Computed values

- monoclinic Sr2InSbN4 (#12), -1.5% biaxial strain parallel to (001): PET-OMat-S (machine-learned potential) strain energy 4.634 meV/atom, mean in-plane stress σ∥ (positive = tensile) -3.445 GPa
- orthorhombic MgSnH3 (#63), at a pressure of 6 GPa: SevenNet-l3i5 (machine-learned potential) (remark: doubtful: it relaxed to a cell whose proportions differ from the given one's by over 8%) cell volume per atom 11 Å^3/atom
- cubic antiperovskite Ca3NP: PBE+D3 theoretical Eg (direct) 0.774 eV
- rhombohedral SiGe (#166), +1% biaxial strain parallel to (10-10): LDA lowest optical-branch frequency at the BZ center (negative for an imaginary mode) 83.83 cm^-1